Simulation summary

LDA run on SbPN2Cl4 (Cm) finished: average electron effective mass = 1.30 m_e
PBE run on rubidium iodide (Fm-3m), constrained to the RbBr lattice finished: average high-frequency dielectric constant = 3.027, isotropically averaged refractive index n(λ → ∞) = 1.740, signed birefringence (nε − nω) = 0.000 [expt.: unstrained RbI (Fm-3m): refractive index = 1.647 (single crystal, at 589 nm, 298 K); unstrained RbI (rock salt, Fm-3m): electronic permittivity = 2.7]
rSCAN run on AlB2P3 (Cmcm), at 2 GPa finished: calculated lowest direct bandgap = 0.648 eV
PET-MAD-S 1.6 (machine-learned potential) run on GeSiCSn (P3m1), +1.6% biaxial strain in the (0001) plane finished: total energy per atom referenced to zero strain = 6.334 meV/atom, ⟨σ∥⟩ (tension positive) = 3.359 GPa
PBE run on MgZnO2 (R-3m), +3% uniaxial strain along [0001] finished: mean atomic volume = 10.1 Å^3/atom
r2SCAN run on PtNiGa2 intermetallic (P4/mmm) finished: D(E) averaged from about 0.2 eV below to about 0.2 eV above EF = 0.440 states/eV per atom, average Fermi velocity = 6.877 10⁵ m/s
vdW-DF-C09 run on rhombohedral double perovskite Ba2BiSbO6 (remark: doubtful: the cell is unstable against strain in DFT) finished: C11 = 137.7 GPa, C12 = 174.9 GPa, C13 = 89.43 GPa, C33 = 188.2 GPa, C44 = -18.73 GPa
PBEsol run on NaMgHBr2 (Pmmm), at 2 GPa finished: length of lattice vector a = 3.645 Å, lattice parameter b = 3.683 Å, c-axis lattice parameter = 7.322 Å, crystal density = 3.516 g/cc, ⟨dNN⟩ = 2.426 Å, minimum distance from H to its nearest neighbors = 1.822 Å
LDA run on IrCo2NiAl4 (Pmm2) finished: net spin moment = 0.00 μ_B/atom
r2SCAN+D3(BJ) run on BeBrCl (Ima2), ε_[001] = +2%, uniaxial finished: length of lattice vector a = 5.352 Å, lattice parameter b = 5.356 Å, c-axis lattice parameter = 10.23 Å, crystal density = 2.816 g/cc, ⟨dNN⟩ = 2.080 Å, minimum distance from Cl to its nearest neighbors = 2.025 Å
MACE-MPA-0 (machine-learned potential) run on Sc2Hf3C4N (R3m) finished: mean atomic volume = 12.6 Å^3/atom
PBE run on HfSiC2 (P63mc), (0001) plane strained biaxially by +0.8% finished: total energy per atom referenced to zero strain = 1.340 meV/atom, ⟨σ∥⟩ (tension positive) = 2.514 GPa
PBEsol+D3(BJ) run on AlPN2 (P-6m2) (remark: doubtful) finished: average Fermi velocity = 4.854 10⁵ m/s
PBE run on Al3AsSb2 (Imm2) finished: reciprocal of the direction-averaged inverse hole effective mass = 0.180 m_e, shear modulus (VRH average) = 31.80 GPa, Hill-averaged Young's modulus = 79.83 GPa
PBE run on lithium indium iron oxide Li2InFeO4 (I-4m2) (remark: doubtful: it includes the strain energy of another functional's geometry) finished: formation energy = -1.57 eV per atom
LDA run on SnReS2Se2 (P3m1) finished: D(E) averaged from about 0.2 eV below to about 0.2 eV above EF = 0.544 states/eV per atom, spin polarisation near the Fermi level = 27.49 %, maximum local spin moment = 0.625 Bohr magnetons
HSE03 run on gold scandium selenide AuScSe2 (P3m1) finished: calculated band gap = 0.60 eV
PBE run on Hg2SeTe (R3m), -1% uniaxial strain along [0001] finished: calculated band gap = 0.00 eV
SCAN run on yttrium indium nitride YInN2 (R-3m) finished: calculated lowest direct bandgap = 2.396 eV
MACE-MPA-0 (machine-learned potential) run on WFe2Al intermetallic (Fm-3m) (remark: not the ground state) finished: formation energy = -0.21 eV per atom
PBE run on TiMoSi4 (Amm2), +1% biaxial strain in the (001) plane finished: D(E) averaged from about 0.2 eV below to about 0.2 eV above EF = 0.649 states/eV per atom, total energy per atom referenced to zero strain = 2.233 meV/atom, ⟨σ∥⟩ (tension positive) = 2.029 GPa
r2SCAN run on Cd5ZnSSe5 (Cm), -1.2% uniaxial strain along [010] finished: mean atomic volume = 27.1 Å^3/atom
optB88-vdW run on NbPI (P-6m2), at 1.5 GPa finished: D(E) averaged from about 0.2 eV below to about 0.2 eV above EF = 0.631 states/eV per atom
r2SCAN run on cobalt nickel boride CoNi2B3 (Amm2), (001) biaxial strain, ε∥ = +3%, ε⊥ = 0 finished: D(E) averaged from about 0.4 eV below to about 0.4 eV above EF = 0.403 states/eV per atom